[harmonic transition-state theory on rev-vdW-DF2] dissociation of adsorbed RuOF into adsorbed RuO and F on Zn-precovered Ru(0001) (13.8 Zn atoms per nm²), simulation cell of 1.02 nm² in the surface plane (remark: this method missed its lab check on clean surfaces' barriers; the surface itself rearranges): 300 °C reverse rate constant per site at unit coverages, log10(k/s⁻¹) = 6.7
[harmonic transition-state theory on optB88-vdW//rev-vdW-DF2] AlClI(ads) → AlCl(ads) + I(ads) on CoAl(110) with mixed Al/Co termination (remark: the same calculation in rev-vdW-DF2 missed its lab check on barriers): 300 °C reverse rate constant per site at unit coverages, log10(k/s⁻¹) = 9.6
[harmonic transition-state theory on optB88-vdW//rev-vdW-DF2] WOCl4* → WOCl3* + Cl* on the Si-terminated tetragonal WSi2(112) surface (remark: the same calculation in rev-vdW-DF2 missed its lab check on barriers; the surface itself rearranges; the barrier may be too low, as DFT didn't follow the whole path; the saddle is mainly another motion than the bond's breaking): 300 °C reverse rate constant per site at unit coverages, log10(k/s⁻¹) = 0.2
[harmonic transition-state theory on r2SCAN+rVV10//rev-vdW-DF2] H-elimination step BHN(C(CH3)(NCH3))(CH3)(ad) → BN(C(CH3)(NCH3))(CH3)(ad) + H(ad) on Co(0001) (remark: the same calculation in rev-vdW-DF2 missed its lab check on barriers): 300 °C reverse rate constant per site at unit coverages, log10(k/s⁻¹) = 6.3
[harmonic transition-state theory on rev-vdW-DF2] MoBr4* → MoBr3* + Br* on Mo(110) precovered with 5.3 Br/nm², simulation cell of 1.12 nm² in the surface plane (remark: this method missed its lab check on clean surfaces' barriers; the layer rearranges into a higher form than its reference, and a lower one may exist; the barrier may be too high, as the path starts above the reactants' lowest state; no saddle, and the path may rise further): 300 °C reverse rate constant per site at unit coverages, log10(k/s⁻¹) = 2.4
[harmonic transition-state theory on RPBE//rev-vdW-DF2] the reaction H2O2* → OOH* + H* on Rh(111) (remark: a bond is so stretched that an adsorbate may be little more than its pieces; only an estimate, as no saddle converged; further bonds break past the saddle): 300 °C reverse rate constant per site at unit coverages, log10(k/s⁻¹) = 4.9
[harmonic transition-state theory on r2SCAN+rVV10//rev-vdW-DF2] decomposition SiH3I* → SiH3* + I* over MnP-structured RhSi (011), Si termination, axes b < a < c (remark: the same calculation in rev-vdW-DF2 missed its lab check on barriers; no saddle was found on the path): 300 °C reverse rate constant per site at unit coverages, log10(k/s⁻¹) = 0.9, log10 of the reactive uptake coefficient per gas-surface collision at T = 300 °C = 0.0
[harmonic transition-state theory on RPBE//rev-vdW-DF2] the reaction MoO2Br* → MoO2* + Br* on Si-terminated tetragonal MoSi2(112): 300 °C reverse rate constant per site at unit coverages, log10(k/s⁻¹) = 7.4
[harmonic transition-state theory on optB88-vdW//rev-vdW-DF2] elementary step CNH* → NH* + C* on C54-TiSi2(131) with Si/Ti termination (indexed with a < b < c) (remark: the same calculation in rev-vdW-DF2 missed its lab check on barriers; the surface itself rearranges): 300 °C reverse rate constant per site at unit coverages, log10(k/s⁻¹) = -4.4
[harmonic transition-state theory on RPBE//rev-vdW-DF2] the reaction Al(CH3CH(CH2)CH3)3Br* + TiBr3* → Al(CH3CH(CH2)CH3)2Br* + Ti(CH3CH(CH2)CH3)Br3* on Al-terminated Al3Ti(110): 300 °C reverse rate constant per site at unit coverages, log10(k/s⁻¹) = 5.3
[harmonic transition-state theory on r2SCAN+rVV10//rev-vdW-DF2] loss of one H atom from adsorbed COOH to the surface, forming CO2* and H*, on Si-terminated NbSi2(10-12) (remark: the same calculation in rev-vdW-DF2 missed its lab check on barriers; the surface itself rearranges): 300 °C reverse rate constant per site at unit coverages, log10(k/s⁻¹) = 3.3
[harmonic transition-state theory on optB88-vdW//rev-vdW-DF2] the reaction SiI3OCH3* → SiI2OCH3* + I* on Si-terminated TaSi2(10-12) (remark: the same calculation in rev-vdW-DF2 missed its lab check on barriers; the surface itself rearranges): 300 °C reverse rate constant per site at unit coverages, log10(k/s⁻¹) = -3.4
[harmonic transition-state theory on RPBE//rev-vdW-DF2] reaction cyclo[CH2CH2CH2CH2CH2CH2]* → cyclo[CH2CH2CH2CH2CH2CH]* + H* on Al-terminated γ-TiAl(110) (remark: a lower minimum than the products' lies just after the saddle): 300 °C reverse rate constant per site at unit coverages, log10(k/s⁻¹) = 1.9
[harmonic transition-state theory on rev-vdW-DF2] reaction Al(acac)(CH3)* → Al(acac)* + CH3* on Al-terminated θ-CuAl2(001), acac: acetylacetonate (remark: this method missed its lab check on barriers; the surface itself rearranges): 300 °C reverse rate constant per site at unit coverages, log10(k/s⁻¹) = 7.7
[harmonic transition-state theory on r2SCAN+rVV10//rev-vdW-DF2] SiO* + * → O* + Si* on Al/Ir-terminated IrAl(110), with * a surface site (remark: the same calculation in rev-vdW-DF2 missed its lab check on barriers; only an estimate, as no saddle converged): 300 °C reverse rate constant per site at unit coverages, log10(k/s⁻¹) = 10.0, log10 of the reactive uptake coefficient per gas-surface collision at T = 300 °C = 0.0
[harmonic transition-state theory on rev-vdW-DF2] reaction SiI3N(C(CH3)(NCH3))(CH3)* → SiI2N(C(CH3)(NCH3))(CH3)* + I* on Sc/Si-terminated ScSi(010) (axes c < a < b) (remark: this method missed its lab check on barriers; the program warned about an electronic state; it probably has a faster way to split; no saddle, as the path falls straight to the products; a reactant or product has no intact minimum; further bonds break past the saddle): 300 °C reverse rate constant per site at unit coverages, log10(k/s⁻¹) = -8.5
[harmonic transition-state theory on rev-vdW-DF2] the reaction MoO(NH3)* → MoO* + NH3* on Mo/N-terminated β-Mo2N(001) (remark: this method missed its lab check on barriers; the program warned about an electronic state): 300 °C reverse rate constant per site at unit coverages, log10(k/s⁻¹) = 4.9
[harmonic transition-state theory on r2SCAN+rVV10//rev-vdW-DF2] the reaction BH2OC(CH3)(CHC(CH3)(O))* → acac* + BH2* on Ir(211), acac: acetylacetonate (remark: the same calculation in rev-vdW-DF2 missed its lab check on barriers; the barrier may be far too high, as the path may not begin at the reactant's lowest pose; the saddle is mainly another motion than the bond's breaking; further bonds break past the saddle): 300 °C reverse rate constant per site at unit coverages, log10(k/s⁻¹) = 2.9, log10 of the reactive uptake coefficient per gas-surface collision at T = 300 °C = 0.0
[harmonic transition-state theory on RPBE//rev-vdW-DF2] cyclo[C(CH2CH3)(SiI3)CHCHCHCH]* -> cyclo[C(CH2CH3)(SiI2)CHCHCHCH]* + I* on Si-terminated CoSi2(111): 300 °C reverse rate constant per site at unit coverages, log10(k/s⁻¹) = 3.3, log10 of the reactive uptake coefficient per gas-surface collision at T = 300 °C = -15.1
[harmonic transition-state theory on optB88-vdW//rev-vdW-DF2] Ta(NH)Cl4* decomposition to TaCl4* and NH* over the N-terminated (10-11) facet of epsilon-TaN (remark: the same calculation in rev-vdW-DF2 missed its lab check on barriers; the barrier may be far too high, as the path may not begin at the reactant's lowest pose): 300 °C reverse rate constant per site at unit coverages, log10(k/s⁻¹) = -5.3
[harmonic transition-state theory on RPBE//rev-vdW-DF2] reaction SiBr3Cl* → SiBr2Cl* + Br* on Si-terminated ZrSi2(021) (axes c < a < b): 300 °C reverse rate constant per site at unit coverages, log10(k/s⁻¹) = -2.3, log10 of the reactive uptake coefficient per gas-surface collision at T = 300 °C = -10.6
[harmonic transition-state theory on RPBE//rev-vdW-DF2] WCl5 + Si → WCl4 + SiCl reaction with all species adsorbed on W(110) (remark: only an estimate, as no saddle converged): 300 °C reverse rate constant per site at unit coverages, log10(k/s⁻¹) = 1.3
[harmonic transition-state theory on rev-vdW-DF2] reaction Al(EtCp)(CH3)2* → Al(CH3)2* + (EtCp)* on Al/Ni-terminated NiAl(110) (remark: this method missed its lab check on barriers; no saddle was found on the path): 300 °C reverse rate constant per site at unit coverages, log10(k/s⁻¹) = 8.8, log10 of the reactive uptake coefficient per gas-surface collision at T = 300 °C = 0.0
[harmonic transition-state theory on rev-vdW-DF2] CNH2* → NH2* + C* on Al-terminated Al3Ta(110) (remark: this method missed its lab check on barriers; a lower minimum than the products' lies just after the saddle): 300 °C reverse rate constant per site at unit coverages, log10(k/s⁻¹) = 0.7